{"formula": "BH3(ads) → BH2(ads) + H(ads) on Ir(111) at a Cl precoverage of 7.8 nm⁻²", "case": "simulation cell of 1.03 nm² in the surface plane", "xc": "r2SCAN+rVV10//rev-vdW-DF2", "remark": "not checked against measurements; the layer rearranges into a higher form than its reference, and a lower one may exist; an adsorbed state may be short-lived; the search may have missed a lower arrangement of the layer", "ΔE of reaction with adsorbates at infinite separation [eV]": 0.12}
{"formula": "Mg3CdTe4", "sg": "P-43m", "case": "Pd at an interstitial site (Pd_i), ordered alloy", "xc": "DFT-HSE06", "remark": "a lower state may be missing; this method missed its lab check on levels", "ZPL energy for electron capture by the +1 charge state [eV]": 2.28, "lattice relaxation energy for electron capture by the +1 charge state [eV]": 0.28, "mean phonon energy Eph for capture of an electron by the +1 charge state [meV]": 24, "lower limit of the Huang-Rhys parameter for electron capture at q = +1": 11.5, "classical barrier for electron capture by multiphonon emission at a center of charge +1 [eV]": 3.59, "Eem (radiative e⁻ capture, initial charge +1) [eV]": 2.00}